Computed values

[MACE-MPA-0 (machine-learned potential)] HfSnSi₂O₈ in Immm: formation energy per atom = -2.63 eV per atom
[GGA-PBE] MgVPCl in P4/mmm, on the lattice of MgVPBr: total magnetic moment per atom = 0.00 Bohr magnetons per atom